First-principles data

| Compound | Space group | System | Functional | Remark | Isotropic ⁹³Nb hyperfine coupling a [MHz] | Axial ⁹³Nb hyperfine coupling b (A∥ = a + 2b) [MHz] |
|---|---|---|---|---|---|---|
| monoclinic zirconium(IV) oxide | P2_1/c | Sc_Zr-Nb_Zr, charge +1, spin 1/2, about C1 symmetry, nucleus: Nb with 7 O at 1.87 to 2.32 Å, part of the defect, 4.27 Å from the atom with the most spin | r2SCAN on HSE06 geometries | transition-metal guests' couplings missed their lab check; a lower, rearranged state exists; in a test radical the isotropic part was over 25% off the all-electron value | -0.14 | -0.12 |